DFT results

formula, case, method, remark, core-level O 1s binding-energy shift (relative to its element's mean in the defect-free film) [eV]
glassy InGaZnO4, "O atom (neighbours Zn at 1.89 Å (which has 4 O), Ga at 1.97 Å (4 O), In at 2.37 Å (6 O), In at 2.37 Å (6 O); 1.89 Å from the defect) at an O vacancy (charge 0; the missing O was bonded to 1 In and 2 Ga; nearest metals Ga at 1.6 Å, Ga at 1.8 Å, In at 2.3 Å, Zn at 2.9 Å and Zn at 3.0 Å)", LAK ΔSCF on r2SCAN geometries, not checked against measurements; a learned potential made the glass, -0.26